DFT results

* YRu4Al8 in I4/mmm, in the YFe4Al8 lattice: RPBE DOS near EF (about ±0.4 eV) 0.659 states/eV per atom
* GeHf2N4 in R3m: DFT-PBEsol (remark: doubtful) average high-frequency dielectric constant 9.831, polarization-averaged long-wavelength refractive index 3.135
* CoNi3Si8 in Cmmm, biaxially strained by +2% in the (001) plane: MACE-MPA-0 (machine-learned potential) energy relative to the unstrained structure 8.018 meV atom⁻¹, mean in-plane normal stress in the tension-positive convention 4.577 GPa
* barium hexafluoroplumbate (BaPbF6) in R-3m: DFT-HSE06 calculated lowest direct bandgap 5.030 eV
* WTiMo2S8 in Pm: rev-vdW-DF2 DOS near EF (about ±0.4 eV) 0.419 states/eV per atom
* 1T-SnSe2 in P-3m1, +3% shear strain between [1-100] and [11-20]: MACE-MPA-0+D3(BJ) (machine-learned potential) softest optical mode frequency at q = 0 (negative if unstable) 116.7 cm-1
* Pb2SSe in P4/mmm, +2% uniaxial strain along [001]: MACE-MPA-0 (machine-learned potential) energy relative to the unstrained structure 3.305 meV atom⁻¹, uniaxial stress σ (positive in tension) 1.766 GPa
* MnZn in Pm-3m: DFT-HSE06 net magnetic moment μ 1.9 μB per atom
* B2CSe in P3m1: rev-vdW-DF2 formation energy from the elements 0.3 eV per atom
* BaY2MnO5 in Immm, ε_[100] = +1.6%, uniaxial: DFT-PBEsol cell volume per atom 14 Å³ per atom
* Ga6P4SbAs in Pm: GFN1-xTB (tight binding) softest optical mode frequency at q = 0 (negative if unstable) 35.19 cm-1
* RuMo2Si6 in P-3m1: DFT-r2SCAN cell parameter a 3.660 Å, length of lattice vector c 11.88 Å, density 5.563 g/cm3, mean distance to the closest neighbouring atom 2.458 Å, minimum distance from Ru to its nearest neighbors 2.431 Å, distance from Ru to its farthest first-shell neighbor 2.438 Å